Calculated properties

| compound | system | method | remark | quadrupole coupling eQVzz/h of ⁶⁹Ga [MHz] |
|---|---|---|---|---|
| alpha-gallium nitride | vacancy–vacancy defect pair (VGa–VN), charge +3, spin 3/2, about Cs symmetry, nucleus: Ga with 4 N at 1.93 to 1.94 Å, 1.94 Å from the atom with the most spin, mean of 2 alike, the lower in isotropic coupling's size of 2 such | r²SCAN on HSE06 geometries | a state with opposed spins is lower; the ground state is unsure; the sign means little, as η is near 1 | -8.37 |